Within PBEsol, ordered Al<sub>0.75</sub>Ga<sub>0.25</sub>As [P-43m] (-0.75% (111) biaxial strain) (remark: doubtful) is found to have a mean electronic relative permittivity of 10.48.
Within PBE, defect chalcopyrite CdIn2Te4 [I-4] (remark: doubtful) is found to have a mean electronic relative permittivity of 9.772 and a long-wavelength refractive index (mean over directions) of 3.126.
Within PBE+D3(BJ), alpha-AlF<sub>3</sub> is found to have a mean electronic relative permittivity of 1.935, a long-wavelength refractive index (mean over directions) of 1.391 and a birefringence (extraordinary less ordinary index) of 0.001. As measured, AlF3 (R-3c) has a refractive index of 1.376.
ordered MoS<sub>0.5</sub>Se<sub>1.5</sub> [P3m1] was studied in PBE+D3(BJ) (remark: doubtful), where its mean electronic relative permittivity equals 14.09 and its long-wavelength refractive index (mean over directions) equals 3.754.